According to r²SCAN, orthorhombic Y₂AgSe (110) (Cmcm, #63) (7.8 Å film) has an electron work function of 2.89 eV.
At the PBEsol level, monoclinic Ag₉Cu (C2/m, #12) shows a lowest zone-center optical phonon frequency (negative if imaginary) of 60.99 cm⁻¹.
According to PBEsol, a Ga atom occupying a Ge lattice site (GaGe) in monoclinic ZnInGeN₃ (P2₁, #4) (1 in 6) has a substitution energy of 1.20 eV.
According to r²SCAN, the (001) surface of Sn4S5 (I4/m) (8.3 Å film) has an electronic DOS in a window of about ±0.2 eV centered on the Fermi energy of 0.450 states/eV per atom.
At the r²SCAN level, a Si atom occupying an As lattice site (SiAs) (site 2 of 2) in tetragonal In₄PAs₂Sb (I4̄, #82) (1 in 8) shows a substitution energy of 1.69 eV.
According to PBEsol, double perovskite Ca₂CrSbO₆ has an atomic volume of 11.4 Å³/atom.
According to SevenNet-0 (machine-learned potential), trigonal SrMg₂P₂O₈ (P3̄, #147) has an elastic stiffness coefficient c44 of 24.82 GPa, a Poisson's ratio (Voigt–Reuss–Hill average) of 0.335, a vL (polycrystal) of 6.207 km/s, a transverse sound velocity vt of the polycrystalline aggregate of 3.094 km/s and an elastic-constant Debye temperature TD of 421.9 K.
At the HSE06 level, the (100) surface of Sn5SSe4 (I4/mmm) (8.4 Å film) shows a calculated minimum direct band gap of 1.352 eV.
According to WC, trigonal Mg₇In₂ (101̄1) (P3̄1m, #162) (8.1 Å film) has an electron work function of 3.37 eV.
At the HISS level, the (11-20) surface of RbTlI2 (R3m) (9.8 Å film) shows a VBM depth below vacuum of 5.91 eV.
According to OFR2, a Ta atom occupying a Pt lattice site (TaPt) in trigonal NbSnPtS₆ (P3m1, #156) (1 in 4) has an electronic DOS in a window of about ±0.4 eV centered on the Fermi energy of 0.349 states/eV per atom.
According to PBEsol, Pb substituting for Ga in CaZn3Ga (I4mm) (1 in 5) has an electronic DOS in a window of about ±0.4 eV centered on the Fermi energy of 0.389 states/eV per atom.
At the HSE06 level, a slab cut parallel to the (110) plane of TiRhAs (about 8 Å thick (on the ordered crystal's own axes), with P for the outermost As) shows an EA of 3.61 eV.
At the HSE06 level, trigonal Ba₂CdZnO₂S₂ (112̄0) (P3m1, #156) (4.1 Å film) shows a VBM depth below vacuum of 5.07 eV.
According to MS0, tetragonal BeNaAgSnSe₄ (I4̄, #82) has an atomic volume of 25.3 Å³/atom.
At the LDA level, an O atom occupying a F lattice site (OF) in trigonal RbScHgF₆ (P312, #149) (5.56% O) shows a net spin magnetic moment per cell of 1 μ_B and a largest on-site spin moment of 0.863 μ_B.